With LDA, we obtain for the Mo2P2O (0001) surface (space group R-3m, no. 166) (12.4 Å slab) a workfunction of 5.04 eV.
With PBE, we obtain for the orthorhombic PtSi (001) surface (space group Pnma, no. 62) (8.9 Å slab) a workfunction of 4.81 eV. Measurements on PtSi (Pnma) find a work function of 5.4 eV (approximate mid-value of reported values).
With LDA, we obtain for the θ-TaN (11-20) surface (space group P-6m2, no. 187) (4.4 Å slab) a workfunction of 4.41 eV. When TaN (phase not stated) is measured, the work function is 4.3 eV (film, approximate, gate metal).
Calculations on a 2D form of Sn2SSe2Te (space group Pm, no. 6) (thickness of 2 layers) with rev-vdW-DF2 (remark: doubtful) yield a workfunction of 5.60 eV.
With optB88-vdW, we obtain for the alpha-Al (001) surface (6.0 Å slab) a workfunction of 4.57 eV. In experiments on the (001) surface of Al (Fm-3m), the work function is 4.41 eV (fcc, (001) face).
With vdW-DF-cx, we obtain for the Al3N2As (11-20) surface (space group P3m1, no. 156) (9.8 Å slab) a workfunction of 3.98 eV.
With PBE, we obtain for the Ti3AlN4 (11-20) surface (space group P3m1, no. 156) (8.0 Å slab) a workfunction of 3.44 eV.
With WC, we obtain for the RuNiSi2 (100) surface (space group P2_1, no. 4) (4.6 Å slab) a workfunction of 4.53 eV.
Calculations on the CuAuSn (001) surface (space group I4/mmm, no. 139) (13.0 Å slab) with LDA yield a workfunction of 4.80 eV.
Calculations on the (110) surface of NbMo (space group Pm-3m) (11.4 Å film) with RPBE yield a workfunction of 3.97 eV.
With LDA, we obtain for the rutile-type IrO2 (100) surface (11.4 Å slab) a workfunction of 6.51 eV.
Calculations on lead at the indium position (next to 1 In and 3 Se) in a sheet of In3GaSe3S (dopant: Pb, 8.33%) with r2SCAN+rVV10 (remark: doubtful) yield a workfunction of 4.75 eV.